formula & symmetry & system & method & remark & result \\
\hline
WTeSe & C2/m & - & optB86b-vdW & - & calculated density 9.25 g/cm^3; energy relative to competing phases 78 meV per atom; electronic density of states at the Fermi level N(EF) 0.08 per eV per atom \\
Rh3Lu2Ge5 & C2/c & NM calculation & DFT-r2SCAN & - & formation energy per atom -0.74 eV per atom \\
FeMnSr2O6 & P3m1 & point defect v_O^{0}, oxygen chemical potential at its upper limit & r2SCAN+U & - & formation enthalpy 1.48 eV \\
Nb2Ba5O10 & Cmc21 & - & DFT-r2SCAN & - & calculated density 5.88 g/cm^3; crystal binding energy relative to isolated atoms 6.12 eV per atom \\
Mg2PtTe & R-3m & (10-17) surface & r2SCAN+rVV10 & - & surface energy 0.13 J/m² \\
AlGa2InAs4 grown cation-first on Ga3InAs4 that is strained by +0.4% & - & - & our DFT code (PBE) & positive if it keeps its carrier in the second material & offset between the conduction band minima 0.256 eV \\
SnS with 10^20.3 sodium dopant atoms per cubic centimetre, synthesized at 700 °C with the anion share set to 1 & - & - & HSE (33% exact exchange) defect energies in mass action & - & log10 p (cm^-3) 20.30; supersaturation expressed as a chemical potential difference 0.0373 eV \\
Rb6Sr3P4S16 & P-4 & no spin & r2SCAN+rVV10 & - & formation energy per atom -1.26 eV per atom \\
Al2Pd3La & P6/mmm & - & DFT-r2SCAN & - & formation energy per atom -0.90 eV per atom \\
OV⁰ defect in cubic SiC with one carbon atom in a back position at a strain of (+1.4, +1.4, −0.6)% & - & - & ΔSCF r2SCAN & - & E_ZPL 0.9450 eV \\
Ga-doped Ge (10^19.9 cm⁻³) grown at 850 °C & - & - & VASP (PBEsol) & - & log10 p (cm^-3) 19.90; acceptor ionization energy 0.00790 eV \\
WS2 with 10^20.7 tantalum dopant atoms per cubic centimetre, synthesized at 900 °C with the anion share set to 0.6 & - & - & VASP (PBEsol with hybrid band edges) & an upper limit & log₁₀(compensating charge density/cm⁻³) 12 \\
Ni2Mg2GeSi & P4/nmm & (001) facet & RPBE & - & RPBE adsorption energy of H 0.24 eV; DFT-RPBE CH3 adsorption energy 0.95 eV; RPBE-calculated ΔE_ads(H) − ΔE_ads(CH3) -0.70 eV \\
ThLaN2 & I41/amd & (001) facet & DFT-r2SCAN & - & surface energy 1.01 J/m² \\
CuCrO4 & Cmcm & - & r2SCAN+U & - & maximum local magnetic moment 0.68 μB; net magnetization 0.00 T; ferromagnetic stabilization energy relative to the lowest competing magnetic order -6 meV per magnetic atom \\
β-TaBiO4 & - & - & DFT-r2SCAN & - & formation energy per atom -2.42 eV per atom \\